{"compound": "tetragonal Mg2SnSiN4", "space_group": "I-4, No. 82", "system": "-3% biaxial strain in the (001) plane", "method": "HSE06@PBE", "computed direct band gap [eV]": 3.726}
{"compound": "monoclinic Ge5SiN8", "space_group": "Pm, No. 6", "method": "HSE06@PBE", "computed direct band gap [eV]": 3.567}
{"compound": "rock-salt barium monoselenide", "method": "DFT-PBE", "computed direct band gap [eV]": 2.220, "observed": "smallest direct gap = 3.66 eV (NaCl type, single crystal, 2 K, direct gap at X point)"}
{"compound": "tetragonal MgScSe2I", "space_group": "I-4m2, No. 119", "system": "+2.25% shear strain between [001] and [100]", "method": "GW (G0W0@PBE)", "computed direct band gap [eV]": 3.224}
{"compound": "orthorhombic ZrHf2TiO8", "space_group": "C222, No. 21", "method": "TPSS", "computed direct band gap [eV]": 3.077}
{"compound": "rhombohedral YScIn2N4", "space_group": "R-3m, No. 166", "system": "-4.5% uniaxial strain along [11-20]", "method": "PBEsol0", "computed direct band gap [eV]": 3.504}
{"compound": "rutile magnesium difluoride", "system": "-4.5% uniaxial strain along [100]", "method": "GW (G0W0@PBE)", "computed direct band gap [eV]": 11.46, "observed": "unstrained MgF2 (P42/mnm): band gap = 12.2 eV"}
{"compound": "trigonal MgAl2SnO6", "space_group": "P-3m1, No. 164", "method": "LDA (VWN)", "remark": "doubtful: the gap is so narrow that the bands may be crossed or inverted", "computed direct band gap [eV]": 0.045}
{"compound": "tetragonal HfZrGe2O8", "space_group": "I-4, No. 82", "system": "+1% uniaxial strain along [110]", "method": "HSE06@PBE", "computed direct band gap [eV]": 5.960}
{"compound": "tetragonal strontium aluminum tantalate", "space_group": "P4/mmm, No. 123", "method": "DFT (LDA)", "computed direct band gap [eV]": 1.581}
{"compound": "trigonal PbSiC2", "space_group": "P3m1, No. 156", "method": "HSE06@PBE", "computed direct band gap [eV]": 1.381}
{"compound": "cubic PbZrO3", "space_group": "Pm-3m", "method": "DFT-PBEsol", "computed direct band gap [eV]": 2.312}
{"compound": "orthorhombic GeSiO3", "space_group": "Amm2, No. 38", "method": "PBEsol0", "computed direct band gap [eV]": 4.648}
{"compound": "PbSrTiZrO6", "space_group": "F-43m", "system": "on the lattice of BaSrTiZrO6", "method": "DFT-HSE06", "computed direct band gap [eV]": 3.947}
{"compound": "Zn2SiO4", "space_group": "I-42d", "system": "+1.2% uniaxial strain along [001]", "method": "DFT-PBE", "computed direct band gap [eV]": 2.819, "observed": "unstrained Zn2SiO4 (willemite, R-3): band gap = 5.4 eV"}
{"compound": "AlPO4", "space_group": "P21", "system": "-1.5% biaxial strain in the (010) plane", "method": "HSE06@PBE", "computed direct band gap [eV]": 7.343}